DFT results

Crystal	System	Theory	Remark	⁶⁷Zn quadrupolar coupling constant C_Q [MHz]	EFG asymmetry parameter η
low-density amorphous InGaZnO4 (5.53 g/cm³)	Zn atom (bonded to 5 O; 2.91 Å from the defect) at interstitial H (charge -1; as a hydroxyl; nearest metals Zn at 2.3 Å, In at 2.6 Å, Zn at 2.9 Å, In at 2.9 Å and Ga at 2.9 Å)	DFT (r2SCAN)	such values missed their lab check; a learned potential made the glass; metals trap two of the electrons, and in HSE06 such forms are almost never as stable as charge +1	8.5	0.54